Calculated properties

[DD-PBE0 on HSE06 geometries] MgO, nitrogen-gallium pair (NO–GaMg), charge +1, spin 1/2, about C2v symmetry, nucleus: Mg with 5 O at 2.08 to 2.11 Å and 1 N at 2.22 Å, 2.22 Å from the atom with the most spin (remark: the isotropic part lacks core polarization): isotropic part of the ²⁵Mg hyperfine tensor = 2.10 MHz, ²⁵Mg axial hyperfine parameter b (A∥ = a + 2b) = -0.19 MHz
[PBEsol on HSE06 geometries] GaN, manganese-magnesium pair (MnGa–MgGa), charge 0, spin 3/2, about Cs symmetry, nucleus: Mg with 4 N at 2.02 to 2.12 Å, part of the defect, 3.18 Å from the atom with the most spin (remark: the isotropic part lacks core polarization): isotropic part of the ²⁵Mg hyperfine tensor = -0.66 MHz, ²⁵Mg axial hyperfine parameter b (A∥ = a + 2b) = -0.14 MHz
[DD-PBE0 on HSE06 geometries] ordered Hf₀.₅Zr₀.₅O₂ (Pc), silicon-magnesium pair (SiHf–MgHf), polar orthorhombic phase, Hf and Zr in alternate (001) planes, charge -1, spin 1/2, about C1 symmetry, nucleus: Mg with 6 O at 2.02 to 2.42 Å, part of the defect, 5.24 Å from the atom with the most spin (remark: this charge is never the stable one; the isotropic part lacks core polarization): isotropic part of the ²⁵Mg hyperfine tensor = 0.07 MHz, ²⁵Mg axial hyperfine parameter b (A∥ = a + 2b) = -0.04 MHz
[r2SCAN on HSE06 geometries] β-Ga₂O₃ (C2/m), magnesium-iron pair (MgGa–FeGa), charge -1, spin 5/2, on the Ga site with 6 O at a mean 2.00 Å and the Ga site with 6 O at a mean 2.00 Å, about C1 symmetry, nucleus: Mg with 6 O at 2.00 to 2.14 Å, part of the defect, 3.01 Å from the atom with the most spin (remark: the isotropic part lacks core polarization): isotropic part of the ²⁵Mg hyperfine tensor = -0.29 MHz, ²⁵Mg axial hyperfine parameter b (A∥ = a + 2b) = -0.17 MHz
[r2SCAN on HSE06 geometries] monoclinic HfO₂, tungsten-magnesium pair (WHf–MgHf), charge -1, spin 1/2, about C1 symmetry, nucleus: Mg with 7 O at 2.04 to 2.46 Å, part of the defect, 3.19 Å from the atom with the most spin (remark: the isotropic part lacks core polarization): isotropic part of the ²⁵Mg hyperfine tensor = -1.71 MHz, ²⁵Mg axial hyperfine parameter b (A∥ = a + 2b) = -0.18 MHz